First-principles data

surface step CH₃OH* + F* → CH₃O* + HF* on the (111) face of platinum
functional: harmonic transition-state theory on r2SCAN+rVV10//rev-vdW-DF2
remark: the same calculation in rev-vdW-DF2 missed its lab check on barriers
log10 of the reverse rate coefficient in s⁻¹ per surface site at 300 °C, for unit coverages of the reacting species: 11.2

c-In₂O₃, B replacing In, C2-symmetric In site, charge +3, 1 unpaired electron, B relaxed off the site, no free-carrier scattering, 1e20 defects/cm³
functional: r2SCAN + T-matrix and Boltzmann transport
remark: this method missed its lab check on dopants that give free carriers; the defect's scattering is probably a little low; leaves out scattering by the defect's spin or reorientation
lattice thermal conductivity κL at 300 K for a boundary mean free path of 20 nm: 3.05 W/(m·K)
lattice thermal conductivity κL at 300 K for a boundary mean free path of 100 nm: 4.63 W/(m·K)
lattice thermal conductivity κL at 300 K for a boundary mean free path of 1000 nm: 7.50 W/(m·K)

A-La₂O₃, Zr-H pair (Zr_La–Hᵢ), charge +1, spin 1/2, about C1 symmetry, nucleus: Zr with 5 O at 2.05 to 2.22 Å and 1 H at 2.42 Å, part of the defect, 2.42 Å from the atom with the most spin
functional: HSE06
remark: hardly checked against measurements for such a metal; this charge is never the stable one; much of the isotropic part may be the PAW potential's error; the isotropic part is numerically unsure by about 3 MHz; the orbital term is left out, and may be large; the isotropic part lacks core polarization
zirconium-91 principal hyperfine coupling (smallest in magnitude): -166 MHz
intermediate-magnitude principal value of the ⁹¹Zr hyperfine tensor: -174 MHz
zirconium-91 principal hyperfine coupling (largest in magnitude): -229 MHz

a-InGaZnO (In:Ga:Zn = 2:1:2), In atom (bonded to 6 O; 3.22 Å from the defect) at interstitial H (charge +1; as a hydroxyl; nearest metals Zn at 2.5 Å, Zn at 2.6 Å, In at 2.8 Å, In at 2.8 Å and In at 3.2 Å)
functional: LAK on r2SCAN geometries
remark: such values missed their lab check, which had only other elements; a learned potential made the glass; includes a lasting rearrangement of the glass; the sign means little, as η is near 1
¹¹⁵In quadrupolar coupling constant C_Q: -269 MHz

isolated slab with 8 metal-atom layers built from bulk ferroelectric Pca21 HfO₂ in the (101) orientation, polar axis c, 1×2 cell, with 3 × (F⁻ added on the positive face and O replaced by F on the negative face) per 73 Å² cell
functional: one-shot HSE06 on r2SCAN+rVV10 orbitals and geometries
remark: not checked against measurements; the bare film is only metastable
change in ionization potential relative to the bare film (from the bulk VBM, averaged over both surfaces): 1.01 eV

GaN, Fe-N pair (Fe_Ga–Nᵢ), charge -1, spin 3/2, about Cs symmetry, nucleus: Ga with 5 N at 1.92 to 2.03 Å, 3.17 Å from the atom with the most spin
functional: r2SCAN on HSE06 geometries
nuclear quadrupole coupling constant (NQCC) of gallium-69: 28.7 MHz
Voronoi spin population of the atom: 0.004 electrons

sapphire (Al₂O₃), Zr replacing Al, net spin 0 μB at charge +1 and 1 μB at charge 0
functional: DD-r2SCAN
remark: the carrier changes its orbital on the way; such barriers missed their lab check, and real ones can be far lower
Marcus barrier for conduction-band electron capture by the +1 charge state: 0.65 eV

polar Pca2₁ HfO₂ with cation-site fractions of 6.25% Y and 6.25% Nb, (001) film at +2% biaxial strain, one quasi-random Hf28Y2Nb2O64 cell, uniform polarization reversal with oxygen crossing the cation planes, through Pbcm
functional: PBEsol
remark: not checked against measurements
polarization switching barrier: 164.6 meV per formula unit
ΔE between final and initial polarization states, E_final − E_initial, with dopants kept on their original sites: 1.0 meV per formula unit
spontaneous polarization Ps (half the switched charge along c): 70.8 μC/cm2

amorphous In-Ga-Zn oxide (In:Ga:Zn = 1:3:6), O atom (bonded to 1 In, 1 Ga and 1 Zn; 2.39 Å from the defect) at interstitial H (charge +1; as a hydroxyl; nearest metals Zn at 2.2 Å, Zn at 2.4 Å, Ga at 2.4 Å, In at 2.7 Å and Zn at 2.8 Å)
functional: r2SCAN
remark: not checked against measurements; a learned potential made the glass; without the cell's charged background, about 0.2 eV higher per unit of positive charge; with the core hole its sign may differ
initial-state O 1s core-level shift (CLS) from the mean O binding energy in the defect-free film: 0.09 eV
defect-induced initial-state shift in the O 1s binding energy of the same atom: 0.18 eV

amorphous In-Ga-Zn oxide (In:Ga:Zn = 2:1:1), O atom (bonded to 3 In and 1 Ga; 3.77 Å from the defect) at an O vacancy holding two H (charge 0; as two H on metals; the missing O was bonded to 3 In; nearest metals In at 1.9 Å, In at 2.1 Å, In at 2.3 Å, In at 3.1 Å and Ga at 3.4 Å)
functional: HSE06 on r2SCAN geometries
remark: such values missed their lab check; a learned potential made the glass
C_Q (e²qQ/h) of ¹⁷O: 1.72 MHz

beta-Si3N4 [P63/m], Hf on Si's site next to Hf on Si's site, charge -1, spin 1/2, about C1 symmetry, nucleus: Si with 4 N at 1.64 to 1.74 Å, 3.1 Å from the atom with the most spin
functional: HSE06
remark: the isotropic part lacks core polarization
smallest-magnitude principal value of the ²⁹Si hyperfine tensor: -59.1 MHz
median-magnitude eigenvalue of A(²⁹Si): -59.2 MHz
largest-magnitude principal component of A(²⁹Si): -68.7 MHz

gas-phase protolysis Pt(MeCp)(CH3)3 + CH3SH → Pt(CH3S)(MeCp)(CH3)2 + CH4
functional: ωB97M-V//ωB97X-D3(BJ)
Eckart transmission coefficient for the highest-energy transition state at 100 °C: 3.2
Eckart transmission coefficient for the highest-energy transition state at 200 °C: 1.9
Eckart transmission coefficient for the highest-energy transition state at 300 °C: 1.5
Eckart transmission coefficient for the highest-energy transition state at 400 °C: 1.4

In-Ga-O in the amorphous phase (In:Ga at. ratio 2:1), Ga atom (bonded to 4 O at 1.85 to 1.91 Å), defect-free, quenched sample 5
functional: r2SCAN
remark: such values missed their lab check; a learned potential made the glass
C_Q (e²qQ/h) of ⁷¹Ga: -16.5 MHz
quadrupolar asymmetry parameter ηQ: 0.74

SiO₂/4H-SiC stack with (0001) and (000-1) interfaces, C atom (bonded to 1 N at 1.57 Å and 3 Si at 1.90 to 1.94 Å; bonded to the added N; 1.4 Å into the 4H-SiC from the interface at the Si face (0001) of 4H-SiC) at a Si dangling bond (backed by three C) with N in place of the Si (charge 0; 1.1 Å into the 4H-SiC from the interface at the Si face (0001) of 4H-SiC) in a stack
functional: HSE06 ΔSCF
remark: atoms' shifts narrowly missed their lab check; one small model of the interface
C 1s core-level shift relative to the mean binding energy inside defect-free 4H-SiC: 1.29 eV

Ru(CH₂CHCHCH₂)(CO)₃* dissociation into Ru(CO)₃* and CH₂CHCHCH₂* on Ru(0001) with 7.5 preadsorbed NH per nm², 1.59 nm² cell
functional: harmonic transition-state theory on r2SCAN+rVV10//rev-vdW-DF2
remark: the same calculation in rev-vdW-DF2 missed its lab check on clean surfaces' barriers; the layer has a lower arrangement that the search missed; no saddle, and the path may rise further; may be too fast, as any rise to the separated fragments isn't counted
log₁₀ of the reaction probability per gas-surface collision at 300 °C, without blocking by the layer: 0.0

α-quartz GeO₂, Ti replacing Ge, charge +1, spin 1/2, about C1 symmetry, nucleus: Ge with 4 O at 1.73 to 1.76 Å, 4.36 Å from the atom with the most spin
functional: r2SCAN on HSE06 geometries
remark: a lower, rearranged state exists; the isotropic part lacks core polarization
isotropic component of the germanium-73 hyperfine tensor: 1.52 MHz
anisotropic ⁷³Ge hyperfine coupling constant b (A∥ = a + 2b): -0.02 MHz

extra O atom at an interstitial site near the amorphous Al₂O₃/amorphous InGa₃Zn₂O₈ interface, 4.4 Å into the amorphous InGa3Zn2O8 from interface 1, bonded to 1 In + 2 O at charge +2, bonded to 1 Ga + 1 In + 1 Zn at charge -2
functional: TASK
remark: one site in one model; one charge is only metastable; the glass itself may hold the carrier; its depth differs with its charge; the same calculation in HSE06 missed its lab check
Et − Ev (+1/0), a-InGa₃Zn₂O₈: -0.08 eV

Si, Pt-Zn pair (Pt_Si–Zn_Si), charge -1, spin 1/2, about Cs symmetry, nucleus: Si with 4 Si at 2.36 Å, 5.99 Å from the atom with the most spin, mean of 2 alike
functional: HSE06
remark: sensitive to the k-mesh; the isotropic part lacks core polarization
smallest-magnitude principal value of the ²⁹Si hyperfine tensor: -14.9 MHz
median-magnitude eigenvalue of A(²⁹Si): -15.3 MHz
largest-magnitude principal component of A(²⁹Si): -21.6 MHz

a-Al₂O₃ between two TiN(001) contacts, O atom (bonded to 3 Al at 1.77 to 1.88 Å; 2.4 Å from the defect's centre; 3.7 Å into the amorphous Al2O3 from the electrode's outer plane) at an O vacancy (2.2 Å into the amorphous Al2O3 from the electrode's outer plane) in a stack
functional: PBEsol ΔSCF on r2SCAN geometries
remark: atoms' shifts narrowly missed their lab check; one small model of the interface; the stack has a lower, rebuilt form; the shift's zero is unsure by a few tenths of an eV
shift in the oxygen 1s core-electron binding energy from its mean between 3 and 5.5 Å from the metal in defect-free amorphous Al₂O₃: 0.00 eV
initial-state contribution to the O 1s core-level shift relative to the average line 3 to 5.5 Å from the metal in defect-free amorphous Al₂O₃: 0.37 eV
final-state binding-energy shift ΔE_final of O 1s w.r.t. the site average in pristine a-Al₂O₃ at a distance of 3 to 5.5 Å from the metal: -0.37 eV

a-InGaZnO (In:Ga:Zn = 3:2:1), O atom (bonded to 1 In and 2 Ga; 2.54 Å from the defect) at an O vacancy (charge 0; the missing O was bonded to 1 In, 1 Ga and 1 Zn; nearest metals Zn at 2.1 Å, In at 2.3 Å, Ga at 2.5 Å, Ga at 2.6 Å and Zn at 3.2 Å)
functional: r2SCAN
remark: such values missed their lab check; a learned potential made the glass
C_Q (e²qQ/h) of ¹⁷O: 3.49 MHz
quadrupolar asymmetry parameter ηQ: 0.53

initially bare NbN(100), after replacing 1.3 N per nm² by 3 F each, reaction N(surface) + 3 HF(g) → 3 F(surface) + NH3(g), 0.78 nm² cell
functional: rev-vdW-DF2//r2SCAN+rVV10
remark: not checked against measurements
average ΔE of reaction over the coverage range from zero to the present coverage: -3.47 eV

tetragonal GeSi₃ [P-4m2, #115], Te replacing Ge, an ordered alloy
functional: DD-RSH-CAM
remark: not converged with the cell's size; a less sure level; may be too deep; this method missed its lab check
Ec − ε(+1/0): 0.03 eV

Ir(111)-(2×2)-O (0.25 ML O in fcc hollows) with 11.8 F per nm² adsorbed, 1.02 nm² cell
functional: rev-vdW-DF2//r2SCAN+rVV10
remark: a rebuilt layer, which a real surface needn't reach; r2SCAN+rVV10 missed its lab check on level shifts; r2SCAN+rVV10's magnetism here may be an artefact
electronic work function: 8.49 eV
work function change relative to the unmodified surface: 2.65 eV

bond cleavage in adsorbed SiI₂OH yielding SiIOH* + I* on the Mo/Si termination of tetragonal MoSi₂(110)
functional: rev-vdW-DF2
remark: this method missed its lab check; the top lies below the separated reactants or products
energy barrier for the surface reaction from the adsorbed initial state: 0.09 eV

a-InGaZnO (In:Ga:Zn = 4:1:1), Zn atom (bonded to 4 O; 3.97 Å from the defect) at interstitial H (charge -1; as H on metal; nearest metals Zn at 1.8 Å, In at 1.8 Å, Zn at 3.2 Å, Ga at 3.4 Å and Ga at 3.7 Å)
functional: HSE06 on r2SCAN geometries
remark: such values missed their lab check; a learned potential made the glass; usually not the lowest form at this charge; includes a lasting rearrangement of the glass
C_Q (e²qQ/h) of ⁶⁷Zn: 17.0 MHz

In-Ga-O in the amorphous phase (In:Ga at. ratio 1:5), Ga atom (bonded to 4 O; 3.84 Å from the defect) at an O vacancy (charge 0; the missing O was bonded to 2 In and 2 Ga; nearest metals Ga at 1.0 Å, Ga at 2.2 Å, In at 2.2 Å, In at 2.8 Å and Ga at 3.2 Å)
functional: r2SCAN
remark: not checked against measurements; a learned potential made the glass; with the core hole its sign may differ
initial-state Ga 1s core-level shift (CLS) from the mean Ga binding energy in the defect-free film: 0.48 eV
defect-induced initial-state shift in the Ga 1s binding energy of the same atom: 0.13 eV

Ar diffusion along the Σ5 (310)[001] symmetric tilt grain boundary in fcc Rh
functional: PBEsol
remark: the same calculation in r2SCAN missed its lab check
ΔE_sub of Ar relative to the most stable Ar state there: 0.00 eV
energy of substitutional Ar paired with an Rh-site vacancy, relative to the lowest-energy Ar state there: 0.16 eV
excess energy of interstitial or interstitialcy Ar over the most favorable Ar state there: 0.98 eV

an isolated pair of neutral Ta and Hg atoms, lowest electronic state found, relative to the separate atoms
functional: scalar-relativistic CCSD(T)
remark: not checked against measurements; lacks spin-orbit coupling, which matters here
pair potential V(r) at r = 1.2 Å: 130.0 eV
pair potential V(r) at r = 1.3 Å: 84.98 eV
pair potential V(r) at r = 1.4 Å: 56.33 eV
pair potential V(r) at r = 1.5 Å: 37.76 eV
pair potential V(r) at r = 1.6 Å: 25.51 eV
pair potential V(r) at r = 1.8 Å: 11.72 eV

a-InGaZnO (In:Ga:Zn = 5:1:3), O atom (of those within 4 Å) whose 1s level changes most at an O vacancy (charge +2)
functional: LAK with a full core hole on r2SCAN geometries
remark: such values missed their lab check; a learned potential made the glass; some sites aren't minima in HSE06; some sites include a lasting rearrangement of the glass
avg. O K-edge XAS ΔE_onset (27 sites, ref. same atom without defect): -0.25 eV
chemical shift of the O K absorption edge onset relative to the same atom with no defect (bottom of the range over 27 sites): -1.02 eV
O K-edge XANES onset shift vs. the same atom without the defect (max of 27 sites): 0.59 eV
1σ scatter of the energy shift of the O K-edge XAS onset over 27 sites: 0.40 eV
E_onset(defect) − E_onset(defect-free) for the O K edge of the same atom, averaged over the 6 sites bound to 2 In and 2 Zn: -0.41 eV
E_onset(defect) − E_onset(defect-free) for the O K edge of the same atom, averaged over the 5 sites bound to 3 In and 1 Zn: -0.05 eV

second intermediate in the aqueous cleavage of the Ge-Ge bond of Ge(GeH3)(OH)2-GeH3 (a cluster model of germanium) by OH⁻, 6 further explicit waters, etchant at 1 mol/L, associative path; at this point: with the bond broken and a new group on the center
functional: B3LYP-D4/C-PCM
internuclear distance of the scissile Ge–Ge bond to the leaving group: 4.201 Å

Mo3Al [Pm-3n], interstitial Ar, most stable site, Ar next to 3 Mo and 2 Al
functional: r2SCAN
partial charge on argon from Bader analysis: -0.62 e
volume of the Ar atom's Bader basin: 13.1 Å3

polar Pca2₁ ZrO₂ with cation-site fractions of 6.25% Y and 6.25% Nb, clamped to the polar phase's (001) plane at +2% biaxial strain, in its own lowest orientation, one quasi-random Zr28Y2Nb2O64 cell
functional: HSE06 on r2SCAN+rVV10 geometries
remark: not checked against measurements
theoretical E_gap (counting any defect levels): 4.7 eV